(010) surface of YF3, reaction Y* + F* + Sn(acac)2(g) → Y(acac)* + SnF(acac)(g) at a top Y atom (originally bonded to 8 F), periodic surface cell, 1.66 nm² in area by ωB97M-V//r2SCAN+rVV10 (remark: not checked against measurements) → ΔE_uptake of the ligand -0.33 eV
fluorinated β-Ga2O3(010), with 11.6 F per nm², reaction Ga(CH3COO)2* + F* + CH3COOH(g) → Ga(CH3COO)3* + HF(g) at a top Ga atom (originally bonded to 3 F and 2 O), 1.37 nm² cell by ωB97M-V//r2SCAN+rVV10 (remark: not checked against measurements; a state may be metastable; the surface is metastable, as it has a lower form) → ΔE_uptake of the ligand 0.23 eV
(111) surface of SrF2, reaction Sr* + F* + Hacnac(g) → Sr(acnac)* + HF(g) (acnac = 4-iminopent-2-en-2-olate) at a top Sr atom (originally bonded to 7 F), periodic surface cell, 1.29 nm² in area by r2SCAN+rVV10 (remark: not checked against measurements) → ΔE_uptake of the ligand 0.92 eV
β-Si3N4(0001) with 6.0 F and 6.0 NH per nm², reaction Si* + F* + Hhfac(g) → Si(hfac)* + HF(g) at a top Si atom (originally bonded to 3 N and 1 F), 1.50 nm² cell by HSE06-D3(BJ)//r2SCAN+rVV10 (remark: not checked against measurements) → ΔE_uptake of the ligand 0.63 eV